Calculated properties

[r2SCAN+rVV10] CdI2-type HfS2, Mo_i (remark: a lower state may be missing; the spin is unsure): unpaired-spin count for q = +3 = 3, unpaired-spin count for q = +2 = 2, unpaired-spin count for q = +1 = 1
[DFT (r2SCAN)] tetragonal PbTiO3, Ru_Ti (remark: the spin is unsure): unpaired-spin count for q = +2 = 2, unpaired-spin count for q = +1 = 3, unpaired-spin count for q = 0 = 2, unpaired-spin count for q = -1 = 1, unpaired-spin count for q = -2 = 0.0, local magnetic moment on the Ru atom in charge state +2, within its PAW sphere = 1.29 μ_B
[r2SCAN+rVV10] tellurantimony (Sb2Te3), Cr_i (remark: a lower state may be missing): unpaired-spin count for q = +1 = 5, local magnetic moment on the Cr atom in charge state +1, within its PAW sphere = 3.59 μ_B
[DFT (r2SCAN)] ferroelectric LiNbO3 (space group R3c), Ni_i (remark: a lower state may be missing): unpaired-spin count for q = +4 = 0.0, unpaired-spin count for q = +2 = 2, unpaired-spin count for q = +1 = 1, unpaired-spin count for q = 0 = 0.0, local magnetic moment on the Ni atom in charge state +2, within its PAW sphere = 1.57 μ_B, local magnetic moment on the Ni atom in charge state +1, within its PAW sphere = 1.04 μ_B
[DFT (r2SCAN)] InAl7N8 (space group Cm), Y_In, ordered alloy: unpaired-spin count for q = +1 = 1, unpaired-spin count for q = 0 = 0.0
[DFT (r2SCAN)] CuAu-I GaAlAs2, Ta_i, ordered alloy (remark: the spin is unsure; a lower state may be missing): unpaired-spin count for q = +2 = 3, unpaired-spin count for q = +1 = 2, unpaired-spin count for q = 0 = 1, unpaired-spin count for q = -1 = 0.0, local magnetic moment on the Ta atom in charge state +2, within its PAW sphere = 1.47 μ_B, local magnetic moment on the Ta atom in charge state +1, within its PAW sphere = 1.00 μ_B
[DFT (r2SCAN)] alpha-Ga2O3 (space group R-3c), C on O's site (remark: the spin is unsure): unpaired-spin count for q = +4 = 0.0, unpaired-spin count for q = +2 = 0.0, unpaired-spin count for q = 0 = 2, unpaired-spin count for q = -1 = 1, unpaired-spin count for q = -2 = 0.0, local magnetic moment on the C atom in charge state 0, within its PAW sphere = 0.76 μ_B
[r2SCAN+rVV10] monoclinic As2Se3 (space group P2_1/c), Sn_Se, Wyckoff position 4e, coordinated by 2 As at 2.41 Å on average: unpaired-spin count for q = +2 = 0.0, unpaired-spin count for q = +1 = 1, unpaired-spin count for q = 0 = 0.0, unpaired-spin count for q = -1 = 1, unpaired-spin count for q = -2 = 0.0, local magnetic moment on the Sn atom in charge state +1, within its PAW sphere = 0.17 μ_B